Calculated properties

tetragonal IrNi<sub>6</sub>Cu (P4/mmm) by HSE12 → magnetic moment 0.8 μB per atom
rhombohedral cesium hexafluoroosmate(V) (R-3m) by r2SCAN → average electron effective mass 5.41 m_e
trigonal Ti<sub>3</sub>CoNi<sub>2</sub>Si<sub>3</sub> (P3m1) by MACE-MPA-0 (machine-learned potential) → B<sub>0</sub> 130 GPa
orthorhombic TiMoNiAl<sub>5</sub> (Pmm2) by PET-OMat-S (machine-learned potential) → formation energy from the elements -0.4 eV atom⁻¹
monoclinic HfTa<sub>2</sub>Pt<sub>2</sub>S<sub>10</sub> (C2/m) by rev-vdW-DF2 → formation energy from the elements -1.0 eV atom⁻¹
tetragonal Mn<sub>4</sub>NiGa<sub>5</sub> (P4/mmm), constrained to the Mn<sub>4</sub>NiAl<sub>5</sub> lattice by r2SCAN → optical reflectivity at a wavelength of 589 nm 49.20 %, refractive index at a wavelength of 589 nm 3.041, optical extinction coefficient at a wavelength of 589 nm 2.760, refractive index at a wavelength of 193 nm 1.956, optical extinction coefficient at a wavelength of 193 nm 2.767
hexagonal LiAgC<sub>2</sub> (P-6m2), (0001) biaxial strain, ε = +3% by HSE06 → calculated minimum vertical band gap 3.523 eV, hole eff. mass (directional harmonic avg.) 1.335 m_e, E(ε) − E(0) 4.124 meV per atom, average in-plane stress (tensile positive) 1.359 GPa
hexagonal CrIr<sub>3</sub> (P6<sub>3</sub>/mmc), +1.5% axial strain in the [0001] direction by r2SCAN (remark: doubtful) → atomic volume 14 Å3/atom
hexagonal IrGe (P6<sub>3</sub>/mmc) by HSE06 → B<sub>0</sub> 213 GPa
CaTaNbRu3 (I4/mmm) by PBEsol → atomic volume 17 Å3/atom
orthorhombic Cs<sub>4</sub>Ca<sub>4</sub>AsPSb<sub>2</sub> (Aem2), 1.5 GPa by PBEsol → average electron effective mass 0.46 m_e
orthorhombic Ca<sub>2</sub>Pt<sub>2</sub>Al (Immm), +0.75% axial strain in the [001] direction by r2SCAN → maximum first-shell bond length around aluminum 2.514 Å, mean ε<sub>trans</sub> -0.139 %
orthorhombic Ag<sub>2</sub>GeS<sub>2</sub>Te (Imm2) by MS1 (remark: doubtful: it includes the strain energy of another functional's geometry) → formation energy from the elements -0.2 eV atom⁻¹
monoclinic RbAlP (C2/m), -1.6% axial strain in the [010] direction by HSE06 → calculated minimum vertical band gap 1.809 eV, hole eff. mass (directional harmonic avg.) 0.490 m_e, E(ε) − E(0) 1.530 meV per atom, σ (uniaxial, tension positive) -1.183 GPa
monoclinic C<sub>18</sub>H<sub>8</sub>N<sub>4</sub>O<sub>2</sub> (C2/m), -2% axial strain in the [100] direction by HSE06+D3(BJ) (remark: doubtful) → average electron effective mass 2.35 m_e
monoclinic C<sub>2</sub>CuN<sub>2</sub>Se<sub>2</sub> (C2/m), 1 GPa by r2SCAN+D3(BJ) (remark: doubtful) → electronic density of states near the Fermi level (within about 0.2 eV) 0.258 states/eV per atom, maximum atom-resolved spin moment 0.196 μB
rhombohedral Ca<sub>4</sub>CoSe<sub>5</sub> (R-3m) by MACE-MPA-0 (machine-learned potential) → B<sub>0</sub> 47 GPa
PtSbSe (P3m1) by r2SCAN → formation energy from the elements -0.4 eV atom⁻¹
Ca5Cd (C2/m) by PBEsol → atomic volume 36 Å3/atom
trigonal Ti<sub>5</sub>Mo<sub>4</sub> (P-3m1) by PET-OMat-S (machine-learned potential) → atomic volume 16 Å3/atom
cubic strontium cobalt tungstate (Fm-3m), (001) biaxial strain, ε = +1.6% by PET-OMat-S (machine-learned potential) → E(ε) − E(0) 3.924 meV per atom, average in-plane stress (tensile positive) 3.059 GPa
tetragonal CsNa<sub>2</sub>VSe<sub>4</sub> (I-42m) by HSE06 → calculated density 3.512 g/cm³, mean NN distance 2.613 Å, unit-cell parameter a 7.500 Å, unit-cell parameter c 9.174 Å, mean bond length between the Cs site and its 8 nearest neighbours 3.729 Å
orthorhombic NaAu<sub>2</sub>As (Cmcm) by PET-MAD-S 1.6+D3(BJ) (machine-learned potential) → B<sub>0</sub> 41 GPa
trigonal PbHgS<sub>2</sub> (P3m1), 2 GPa by PBEsol (remark: doubtful) → average electron effective mass 0.34 m_e